We ran r²SCAN with a full core hole on an O atom (neighbours Ga at 1.89 Å (which has 5 O), In at 2.06 Å (5 O), In at 2.13 Å (5 O)) in amorphous ternary oxide containing indium and gallium in a mole ratio of 1 to 2 (defect-free, quenched sample 5, 1 eV broadening, energy scale calibrated to ZnO's measured peak) (remark: not checked against measurements; a learned potential made the glass) and found that its O K-edge σ_abs at peak 1 of 3 is 0.92 Mb, its σ_abs at O K-edge peak 2 of 3 is 1.08 Mb and its O K-edge absorption cross section at the 3rd of 3 peaks is 0.71 Mb. We ran LAK with a full core hole on r²SCAN geometries on the mean spectrum of 8 random O atoms in In-Ga-Zn oxide (amorphous, 5:1:6 metal atomic ratio) (defect-free, quenched sample 7, 1 eV broadening, energy scale calibrated to ZnO's measured peak) (remark: not checked against measurements; a learned potential made the glass) and found that its O K-edge σ_abs at peak 1 of 2 is 0.95 Mb and its σ_abs at O K-edge peak 2 of 2 is 0.74 Mb. We ran r²SCAN with half a core hole on an O atom (neighbours Ga at 1.88 Å (which has 4 O), Ga at 2.02 Å (5 O), In at 2.29 Å (5 O), In at 2.39 Å (6 O)) in In-Ga-Zn oxide (amorphous, 3:2:1 metal atomic ratio) (defect-free, quenched sample 4, 1 eV broadening, energy scale calibrated to ZnO's measured peak) (remark: not checked against measurements; a learned potential made the glass) and found that its O K-edge σ_abs at peak 1 of 4 is 1.06 Mb, its σ_abs at O K-edge peak 2 of 4 is 1.00 Mb, its O K-edge absorption cross section at the 3rd of 4 peaks is 0.93 Mb and its absolute height of the 4th of 4 oxygen K-edge XAS peaks is 0.66 Mb. We ran r²SCAN with half a core hole on an O atom (neighbours Ga at 1.89 Å (which has 4 O), Zn at 1.93 Å (3 O), Ga at 1.96 Å (5 O); 2.99 Å from the defect) at an O vacancy (charge 0; the missing O was bonded to 2 Ga and 1 Zn; nearest metals Ga at 1.5 Å, Ga at 1.6 Å, Zn at 1.9 Å, Ga at 3.5 Å and Zn at 3.5 Å) in In-Ga-Zn oxide (amorphous, 1:3:2 metal atomic ratio) (1 eV broadening, energy scale calibrated to ZnO's measured peak) (remark: not checked against measurements; a learned potential made the glass) and found that its O K-edge σ_abs at peak 1 of 5 is 0.35 Mb, its σ_abs at O K-edge peak 2 of 5 is 1.18 Mb, its O K-edge absorption cross section at the 3rd of 5 peaks is 1.27 Mb, its absolute height of the 4th of 5 oxygen K-edge XAS peaks is 0.95 Mb and its absolute height of the 5th of 5 oxygen K-edge XAS peaks is 0.51 Mb.